Calculated properties

We ran r²SCAN on the asymmetric 41° grain boundary (1 0 -1 -2)/(-1 6 -5 -16) in hcp Ru and found that its V_xs/A is 0.31 Å and its minimum Ru-Ru distance is 2.30 Å. When the cyclo[CH2CH2CH2CH2CH2CH2CH2CH] surface species on iridium (211) is calculated with RPBE//rev-vdW-DF2 (remark: the same calculation in rev-vdW-DF2 missed its lab check), the formation energy referenced to gas-phase CH4 and H2 is 7.33 eV. When a F interstitial defect neighboring a substitutional Sn impurity at the Si site in low quartz (silica) (charge 0, spin 1/2, about C1 symmetry, nucleus: Si with 4 O at 1.60 to 1.62 Å, 3.81 Å from the atom with the most spin) is calculated with PBEsol on HSE06 geometries (remark: HSE06, which gave the structure, may spread the hole too far; the isotropic part lacks core polarization), the A_iso(²⁹Si) is 0.53 MHz and the anisotropic part b of the silicon-29 hyperfine interaction (where A∥ = a + 2b) is -0.41 MHz. We ran one-shot HSE06 on r²SCAN+rVV10 orbitals and geometries on a free-standing (111) film of 5 cation layers cut from polar orthorhombic (Pca21) HfO2 (polar axis c, with 1 H2O taken up on each face per 45 Å² cell) (remark: not checked against measurements) and found that its total energy of the corresponding bulk phase relative to the bulk m-phase (P21/c) is 71.9 meV per cation. When Mo(CO)6 adsorbed on a full inhibitor layer of butyl(dimethylamino)dimethylsilane (bound by SiMe2(nBu)(NMe2) → SiC8H20N* + ½ H2; 2.0 per nm²) on Mo (110), bare (1.54 nm² supercell) is calculated with transition-state theory on rev-vdW-DF2//r²SCAN+rVV10 (remark: not checked against measurements; with estimated vibrations), the log10 of the molecular desorption rate constant in s⁻¹ at 150 °C is 12.9. When a single Cl-for-O substitution in amorphous-phase InGaZnO4 (parent site O, CN = 4: Zn 1.91 Å, In 2.16 Å, In 2.16 Å, In 2.29 Å, Fermi level: CBM, references: ½Cl2, ½O2) is calculated with DD-PBE0 (remark: a learned potential made the glass; not checked against measurements; one site in one model), the E^f (q = +1) is 3.07 eV and the E^f (q = -1) is 4.06 eV. When XeF2 adsorbed on Si(100)-(2×1), with one H on each dimer atom (coverage 0.85 per nm², reacted: split into Xe (unbound) and 2 × F (on Si), 2 Xe-F bonds opened) is calculated with ωB97M-V//r²SCAN+rVV10 (remark: not checked against measurements; other products may be lower), the reactive adsorption energy from the gas (negative if exothermic) is -7.07 eV. When substitutional defect N_S in an unsupported 1T-ZrS2 sheet one monolayer thick is calculated with r²SCAN+rVV10 + SOC (remark: a shallow level, mostly set by the cell's size; depends on the cell's size; one charge is never the lowest in HSE06 (negative U); such values missed their lab check), the (−1/0) thermodynamic transition level above the valence band edge is 0.18 eV, the (−1/0) thermodynamic transition level below the conduction band edge is 1.32 eV and the charge-state transition energy E(0/-1) on the absolute vacuum scale is -6.58 eV. When the transition state in the aqueous cleavage of the Si-Si bond of SiH(SiH3)2-SiH3 (a cluster model of silicon) by HCl (3 further explicit waters, etchant at 1 mol/L, its parts already together, direct path with no adduct; at this point: Si-Cl forms, Si-Si breaks and H transfer) is calculated with ωB97M-V/SMD//B3LYP-D4, the Si-Si Wiberg bond order (bond to the leaving group) is 0.18, the net atomic charge of the silicon centre from intrinsic atomic orbitals is 0.36 e, the partial charge on the leaving silicon from intrinsic atomic orbital analysis is -0.09 e and the Wiberg bond order of the Si–Cl bond being formed is 0.69. We ran LAK on r²SCAN geometries on an In atom (bonded to 5 O; 2.94 Å from the defect) at an O vacancy holding two H (charge +2; as one H on metal and a hydroxyl; the missing O was bonded to 1 In, 1 Ga and 1 Zn; nearest metals Ga at 1.8 Å, Zn at 2.1 Å, In at 2.1 Å, Ga at 3.0 Å and Zn at 3.6 Å) in amorphous In-Ga-Zn-O (In:Ga:Zn = 2:1:1) (remark: such values missed their lab check, which had only other elements; a learned potential made the glass; includes a lasting rearrangement of the glass) and found that its ¹¹⁵In quadrupolar coupling constant C_Q is -243 MHz. We ran one-shot HSE06 on r²SCAN+rVV10 orbitals and geometries on a Pca2_1 ZrO2 (110) slab in vacuum (8 cation layers) (polarization along c, fluorine substituted for oxygen 2:1 on both surfaces, 1 O replaced per surface per 37 Å² cell) (remark: not checked against measurements; the k-mesh can miss a band edge) and found that its mean IE of the two faces is 8.89 eV, its mean of the top- and bottom-surface EAs is 3.30 eV and its calculated E_gap (counting any surface states) is 5.58 eV. When the electron-induced heterolytic cleavage AlFCl2 → AlCl2⁺ + F⁻ in the gas phase is calculated with PBE0-D3(BJ)//ωB97X-D3(BJ) (remark: not checked against measurements), the 0 K thermochemical threshold energy is 11.04 eV. We ran optB86b-vdW on a Janus H-WSTe monolayer (S-W-Te, Te facing up) on a single MoSe2 layer in AbA CaC registry (stacking written from the bottom layer up, anion sites capitalized, lattice mismatch fully accommodated by strain) (remark: not checked against measurements) and found that its valence band edge referenced to the upper vacuum level is -3.824 eV and its E_CBM w.r.t. the vacuum above the top surface is -3.223 eV. We ran harmonic transition-state theory on RPBE//rev-vdW-DF2 on RuO2(ads) → RuO(ads) + O(ads) on Al-terminated RuAl(100) (remark: an earlier saddle may be higher; only an estimate, as no saddle converged) and found that its base-10 logarithm of the forward reaction rate constant in s⁻¹ at 200 °C is 4.8, its base-10 logarithm of the forward reaction rate constant in s⁻¹ at 300 °C is 6.2, its base-10 logarithm of the forward reaction rate constant in s⁻¹ at 400 °C is 7.1, its base-10 logarithm of the per-site reverse rate constant in s⁻¹ at 300 °C and unit coverages is 7.6 and its log10 of the reactive sticking coefficient at 300 °C is 0.0. We ran PBEsol ΔSCF on r²SCAN+rVV10 geometries on a surface Rh atom (bonded to H and 9 Rh, and to Si of the adsorbate; 0.1 Å above the adsorbate-free surface's top heavy atom; one of 3 alike) beside reacted SiH3Cl (split into ClSi (on Rh) and 3 × H (on Rh)) on bare Rh(111) (coverage 1.01 per nm²) (remark: its lab check passed, but had no case like this; other products may be lower) and found that its Rh 3d5/2 BE (vs. E_F, one-point calibration to experiment) is 306.99 eV and its Rh 3d5/2 chemical shift referenced to the substrate's own Rh 3d5/2 line is -0.23 eV. When the reaction Si-O + H2O → Si-OH + H-O of one molecule with one Si-O bond in fluorosilicate glass (SiOF) with 7% F (modelled as Si36F8O68) (at one 1.62 Å bond picked as typical, with the attacked Si bonded to 4 O, and the leaving O to 2 Si at an angle of 135° to the bond) is calculated with rev-vdW-DF2 on r²SCAN+rVV10 geometries (remark: not checked against measurements; the glass is a bond-switching model), the energy of the pre-reaction complex relative to the gas-phase molecule and the bare glass is -0.39 eV.